Computed values

Calculations on trigonal LiTl2TiCl6(10-10) in P-3m1 (film thickness 11.9 Å) with HSE06 yield an electron affinity of 3.19 eV.
Calculations on cubic Tl2GeF6(110) in Fm-3m (film thickness 9.0 Å) with HSE06 yield an electron affinity of 2.63 eV.